Simulation summary

| formula | space group | system | theory | A$_{iso}$(¹³C) [MHz] | axial component b of the carbon-13 hyperfine tensor (A∥ = a + 2b) [MHz] | local spin population from Voronoi analysis [electrons] |
|---|---|---|---|---|---|---|
| 4H-SiC | No. 186 | carbon interstitial (C$_{i}$), 4H polytype, charge 0, spin 1, about Cs symmetry, nucleus: C with 1 C at 1.36 Å and 2 Si at 1.78 Å, part of the defect and with the most spin | PBEsol on HSE06 geometries | 11.6 | 22.4 | 0.598 |